First-principles data

Crystal & Symmetry & Theory & Result \\
\hline
HgSe (mercuric selenide) & Pm-3n & r2SCAN+rVV10 & N(E_F) including spin-orbit coupling 0.00 per eV per atom \\
InNi5Sb & P4/mmm & r2SCAN meta-GGA & N(E_F) including spin-orbit coupling 0.28 per eV per atom \\
Ir3Ti4 & P-1 & r2SCAN meta-GGA & N(E_F) including spin-orbit coupling 0.52 per eV per atom; atomisation energy per atom including spin-orbit effects 6.25 eV atom⁻¹ \\
AlLa4SbN & Cmcm & r2SCAN+rVV10 & N(E_F) including spin-orbit coupling 0.69 per eV per atom \\
BiYLaAs & R3m & r2SCAN+rVV10 & N(E_F) including spin-orbit coupling 0.15 per eV per atom \\
Zn3Cu2Pt & P-3m1 & r2SCAN meta-GGA & N(E_F) including spin-orbit coupling 0.28 per eV per atom; atomisation energy per atom including spin-orbit effects 3.17 eV atom⁻¹ \\
BiAg5Se5 & C2/m & r2SCAN meta-GGA & N(E_F) including spin-orbit coupling 0.37 per eV per atom \\
SnRhZnS4 & Imma & r2SCAN meta-GGA & N(E_F) including spin-orbit coupling 0.28 per eV per atom \\
IrZrMg & Pnma & r2SCAN meta-GGA & N(E_F) including spin-orbit coupling 0.57 per eV per atom; atomisation energy per atom including spin-orbit effects 5.24 eV atom⁻¹ \\
W8Nb2Ta & C2/m & r2SCAN meta-GGA & N(E_F) including spin-orbit coupling 0.38 per eV per atom; atomisation energy per atom including spin-orbit effects 7.42 eV atom⁻¹ \\
Au2Pd3V2 & P-1 & r2SCAN meta-GGA & N(E_F) including spin-orbit coupling 0.71 per eV per atom \\
GeIrS4 & C2/m & r2SCAN+rVV10 & N(E_F) including spin-orbit coupling 0.81 per eV per atom \\